First-principles data

Compound; Symmetry; Case; Functional; Remark; Result; lab value
Ca2NbO6Sc; P4/mmm; -; HSE06; -; theoretical min. direct gap 2.760 eV; -
B1 cadmium telluride; -; (111) biaxial strain, ε_∥ = +1.5%, ε_⊥ = 0; vdW-DF3-opt2; -; theoretical bandgap 0.00 eV; unstrained CdTe (F-43m): band gap = 1.45 eV (298 K)
PdSc5Sn4; P4/mmm; -; HSE06; -; density of states within about 0.2 eV of the Fermi energy 0.715 states/eV per atom; -
L12 lanthanum tristannide; Pm-3m; -; r2SCAN; without LO-TO splitting; highest phonon wavenumber at q = 0 (without LO–TO splitting) 142 1/cm; -